Simulation summary

With DFT (r2SCAN), we obtain for a Zn atom (bonded to 4 O; 3.81 Å from the defect) at an O vacancy holding two H (charge +2; as one H on metal and a hydroxyl; the missing O was bonded to 1 In, 1 Ga and 2 Zn; nearest metals Ga at 1.8 Å, In at 2.1 Å, Zn at 2.4 Å, Zn at 2.5 Å and In at 3.5 Å) in melt-quenched amorphous InGaZnO4 (quench rate 270 K/ps) (remark: such values missed their lab check; a learned potential made the glass) a ⁶⁷Zn quadrupolar coupling constant C_Q of 26.2 MHz and an asymmetry η_Q of the quadrupole coupling tensor of 0.54.